Simulation summary

Crystal & Symmetry & System & Functional & Remark & Result \\
\hline
isolated Ta adatom on free-standing 1H-phase monolayer MoS$_{2}$ with one S vacancy in the top surface, strained biaxially by +6% (tensile) & - & where it lands from above & r²SCAN+rVV10 & this method missed its lab check & height above the mid-plane of the sheet 1.12 Å \\
the reaction Ni(iPr-amd)2(g) + 3 Al(N(CH3)2)3(g) → NiAl3(s) + HiPr-amd(g) + CH3CHCH2(g) + 9 CH3NCH2(g) + CH3CCH(g) + CH3CN(g) + 9/2 H2(g) + NH3(g) & - & HiPr-amd: N,N'-diisopropylacetamidine, iPr-amd: N,N'-diisopropylacetamidinate & optB88-vdW//rev-vdW-DF2 & this method missed its lab check, putting depositions too far uphill & reaction energy without zero-point or thermal corrections 14.65 eV; reaction free energy at 200 °C with each gas at 1 bar 1.83 eV; reaction free energy at 300 °C with each gas at 1 bar -0.44 eV; reaction free energy at 400 °C with each gas at 1 bar -2.72 eV \\
SiO$_{2}$ on (1$\bar{1}$00) GaN & - & N atom (bonded to 1 Si at 1.76 Å and 3 Ga at 1.92 to 2.02 Å; 2.0 Å from the defect's centre; 0.9 Å into the GaN from the interface) at a Ga dangling bond (backed by three N) (charge 0; spin moment 1 μB; 0.6 Å into the GaN from the interface) in a stack & r²SCAN ΔSCF on HSE06 geometries & atoms' shifts narrowly missed their lab check; one small model of the interface; the mean of any spin-split line & N 1s XPS peak shift towards higher binding energy from the mean peak position inside defect-free GaN -0.07 eV \\
(0001) surface of ruthenium with every fcc hollow occupied by one hydrogen atom & - & surface Ru atom (bonded to 2 H and 9 Ru, and to Si of the adsorbate; level with the adsorbate-free surface's top heavy atom) beside intact adsorbed SiH3, coverage 0.99 per nm² & PBEsol ΔSCF on r²SCAN+rVV10 geometries & its lab check passed, but had no case like this; a bond of the surface opens & Ru 3d5/2 core-level binding energy relative to E$_{F}$ (calibrated against one experimental peak) 279.70 eV; Ru 3d5/2 CLS relative to the substrate component -0.29 eV \\
O dangling bond (backed by one Hf) with added H near the interface of amorphous HfO2 on monolayer MoS2 & - & 2.0 Å into the amorphous HfO2 from interface 1 & HSE06+D3(BJ) & one site in one model; a lower structure may be missing; not checked against measurements & reaction energy for passivation exchanging atoms with gas-phase H$_{2}$, Fermi level at mid-gap of monolayer MoS$_{2}$, exothermic negative -2.84 eV \\
hydroxylated monoclinic-phase HfO$_{2}$($\bar{1}$11) at 2.3 terminal plus 2.3 bridging OH per nm² & - & reaction O-H* + GeBr4 → O-GeBr3* + HBr (first ligand exchange), 1.31 nm² cell & transition-state theory on RPBE//r²SCAN+rVV10 & r2SCAN+rVV10 missed its lab check on barriers; other bonds change too & log10 of the barrier-crossing rate in s⁻¹ per vacant site from the gas phase at 200 °C and 1 Torr -9.6; log10 of the barrier-crossing rate in s⁻¹ per vacant site from the gas phase at 300 °C and 1 Torr -7.9; log10 of the barrier-crossing rate in s⁻¹ per vacant site from the gas phase at 400 °C and 1 Torr -6.7 \\
a free-standing (101) film of 6 cation layers cut from anatase (I41/amd) TiO2 & - & 2×1 cell, bare, doped with 2 Gd for Ti and 1 O vacancy per 39 Å² cell, dopants in the middle layers & r²SCAN on r²SCAN+rVV10 geometries & not checked against measurements & solution energy (taking up bixbyite Gd2O3 and giving off rutile TiO2) 0.943 eV per Gd; size of the change in the vacuum-level discontinuity caused by doping 0.26 eV \\
4H-SiC & P6$_{3}$mc & Co$_{i}$ center, 4H polytype, charge -1, atom: C with 4 Si at 1.81 to 1.95 Å and 1 Co at 2.02 Å, 2.0 Å from the defect & r2SCAN & - & C Bader charge q (ground state) -2.67 e; Δq$_{Bader}$(C) relative to the pristine bulk 0.06 e \\
amorphous InGaZnO4 with 6.9 OH per nm² & - & reaction O-H* + SiH2I2 → O-SiH2I* + HI (first ligand exchange), 1.16 nm² cell & rev-vdW-DF2//r²SCAN+rVV10 & not checked against measurements; one patch of a glass that a learned potential made & reactant adsorption energy (negative if bound) -0.97 eV; final-state energy with the by-product desorbed, referenced to the isolated reactants -0.69 eV; net energy change for adsorption plus surface reaction, starting from separated reactants and excluding product desorption -1.14 eV; desorption energy of the gaseous byproduct 0.45 eV \\
amorphous SiO$_{2}$ with 4.1 OH/nm² & - & band of the bend of OH bonded to Si (the lower in wavenumber of 2 such; 2 modes per cell) at the reacting site before the step O-H* + O-HfCl3* → (O)2HfCl2* + HCl (earlier: HfCl4 binds at O-H and loses Cl as HCl), 1.5 nm² cell & PBEsol & not checked against measurements; one small patch, and a learned potential made the glass & I$_{IR}$ per cell (E ⊥ surface) 18 km/mol \\
reaction of BH$_{2}$Br with H$_{2}$ to form BH$_{3}$ and HBr in the gas phase & - & - & PBE0-D3(BJ)//ωB97X-D3(BJ) & the same calculation in ωB97M-V missed its lab check on activation energies; the saddle lies below the separated products & enthalpy of activation at 298 K (singlet pathway, from separated reactants) 72.5 kJ mol⁻¹ \\
a shorted capacitor of wurtzite Al0.67Sc0.33N (0001) between W(110) electrodes & - & 8 cation planes thick, ordered alloy with zigzag chains of the rarer cation, bcc W strained to fit the film, abrupt single-domain model, with 1/3 N removed for each outermost cation at its top interface, at the top electrode & PBEsol with a finer k-mesh on r²SCAN+rVV10 geometries & the same calculation in r2SCAN+rVV10 missed its lab check; includes any change in the interface's bonding & change in electron Schottky barrier height on polarization reversal (P away from minus toward the electrode) -0.17 eV \\